Calculated properties

Q: What does r2SCAN+D4 give for the (100) CuZn$_{2}$Al surface (I4/mmm) (5.6 Å thick layer)?
A: The work function is 4.51 eV.